With PBEsol, we obtain for CsCd₄P₃ (No. 123) a θD^el of 203.3 K.

With r2SCAN, we obtain for HfAuCu (No. 129) (constrained to the HfPdCu lattice) a ρ × λ parallel to the c axis of 44.25 10⁻¹⁶ Ω m².